DFT results

CoNiSi₄ (cobalt nickel silicide) (P4/nmm, #129), (100)-oriented surface, 3.8 Å film | PET-OMat-S (machine-learned potential) | surface energy 1.42 J m-2
GeSi₃C₃Sn(112̄0) surface (P3m1, #156), 3.4 Å film | GGA-PBE | surface energy 0.57 J m-2
Nb₂AsP(100) surface (Imm2, #44), 10.2 Å film | revPBE (remark: doubtful: it includes the strain energy of another functional's geometry) | surface energy 2.17 J m-2
Ti₂SiGe(010) surface (C2/m, #12), 5.4 Å film | r²SCAN+SOC (remark: doubtful: it includes the strain energy of another functional's geometry) | surface energy 1.71 J m-2
Pt4GeSi (C2/m), (100) surface, 10.0 Å film | GGA-PBEsol | surface energy 1.36 J m-2
NiCu₂ intermetallic (Fm3̄m, #225), (311)-oriented surface, 11.4 Å film | GGA-PBE (remark: doubtful: it includes the strain energy of another functional's geometry) | surface energy 1.49 J m-2
L12 AlFe₃(111) surface, 6.2 Å film | GGA-PBE (remark: doubtful: it includes the strain energy of another functional's geometry) | surface energy 2.07 J m-2
L21 LaCu₂In(110) surface, 9.6 Å film | GGA-PBEsol | surface energy 1.09 J m-2
SrCu₂O₃ (strontium copper oxide) (Cmmm, #65), (100)-oriented surface, 9.8 Å film | WC (remark: doubtful: it includes the strain energy of another functional's geometry) | surface energy 1.08 J m-2
WMo intermetallic (Cmmm, #65), (010)-oriented surface, 8.9 Å film | SevenNet-0 (machine-learned potential) | surface energy 2.98 J m-2
L21 FeCo₂Ge(110) surface, 4.0 Å film | GGA-PBE (remark: doubtful: it includes the strain energy of another functional's geometry) | surface energy 1.80 J m-2
TiPt₈ intermetallic (I4/mmm, #139), (001)-oriented surface, 5.9 Å film | r²SCAN (remark: doubtful: it includes the strain energy of another functional's geometry) | surface energy 2.27 J m-2
w-aluminium nitride(112̄0) surface, 6.3 Å film | MACE-MPA-0 (machine-learned potential) | surface energy 2.11 J m-2
AuCuSn₂ intermetallic (P3̄m1, #164), (101̄0)-oriented surface, 7.3 Å film | RPBE | surface energy 0.65 J m-2
Ga2Al2SbAs3 (R3m), (11-20) surface, 10.4 Å film | GGA-PBEsol (remark: doubtful: it includes the strain energy of another functional's geometry) | surface energy 0.66 J m-2
tetragonal AGS(110) surface, 4.1 Å film | PBE+D3 (remark: doubtful: it includes the strain energy of another functional's geometry) | surface energy 0.60 J m-2
Zr₃TiN₂ (zirconium titanium nitride) (Amm2, #38), (010)-oriented surface, 3.8 Å film | r²SCAN | surface energy 2.29 J m-2
TiGeSi(100) surface (Fdd2, #43), 6.1 Å film | PET-OMAD-S (machine-learned potential) | surface energy 1.99 J m-2
Ca2N (R-3m), (11-20) surface, 7.2 Å film | PBE+D3(BJ) (remark: doubtful: it includes the strain energy of another functional's geometry) | surface energy 0.96 J m-2
KCoMnAs₂ (potassium cobalt manganese arsenide) (I4̄m2, #119), (100)-oriented surface, 5.7 Å film | PET-OMat-S (machine-learned potential) | surface energy 0.85 J m-2
WGeSi(100) surface (Cmmm, #65), 7.0 Å film | GGA-PBE | surface energy 1.86 J m-2
Li₅Al₄ intermetallic (P3̄m1, #164), (101̄0)-oriented surface, 11.5 Å film | GGA-PBEsol | surface energy 1.00 J m-2
TiTaSi₄ (titanium tantalum silicide) (Pmma, #51), (100)-oriented surface, 3.6 Å film | PET-OMat-S (machine-learned potential) | surface energy 1.59 J m-2
Fe3Co2 (I4/mmm), (001) surface, 7.0 Å film | MEAM (force field) | surface energy 2.54 J m-2